DFT-r2SCAN predicts that a Zn atom (bonded to 4 O; 3.86 Å from the defect) at an O vacancy holding one H (charge -1; as H on metal; the missing O was bonded to 1 In, 1 Ga and 1 Zn; nearest metals In at 1.5 Å, Ga at 1.7 Å, Zn at 1.9 Å, Zn at 3.4 Å and Zn at 3.4 Å) in amorphous InGaZnO4 with a low mass density of 5.24 g cm⁻³ (remark: such values missed their lab check; a learned potential made the glass; metals trap two of the electrons, and in HSE06 such forms are almost never as stable as charge +1) has an electric quadrupole interaction constant C_Q(⁶⁷Zn) of -22.3 MHz and a quadrupolar asymmetry of 0.54.